Computed values

We ran HSE06 ΔSCF on r²SCAN+rVV10 geometries on a surface Hf atom (bonded to 5 O and N, and to C of the adsorbate; 1.3 Å below the adsorbate-free surface's top heavy atom) beside intact adsorbed CO on aminated m-HfO2(001) surface with bridging NH2 and bridging OH coverages of 3.8 and 3.8 nm⁻², respectively (adsorbate coverage of 0.95 per nm²) (remark: its lab check passed, but had no case like this; the surface is metastable, as it has a lower form; less sure for a transition metal in a compound) and found that its core-level Hf 4f7/2 binding-energy shift (relative to the substrate's own line) is -0.18 eV. We ran HSE06 ΔSCF on r²SCAN+rVV10 geometries on a Hf atom (in C4H11HfO2; bonded to H and 2 O, and to 2 O of the surface) of the adsorbed product of the step O-Hf(OEt)3* → O-HfH(OEt)2* + MeCH=O (earlier: Hf(OEt)4 monomer binds at O-H and loses OEt as EtOH) on hydroxylated α-cristobalite SiO2(101) (single silanols, 4.9 OH/nm²) (adsorbate coverage of 0.61 per nm²) (remark: not checked against measurements; the product may have lower forms; less sure for a transition metal in a compound) and found that its core-level Hf 4f7/2 binding-energy shift (relative to Hf bonded to 4 O in gaseous Hf(OEt)4) is 0.47 eV.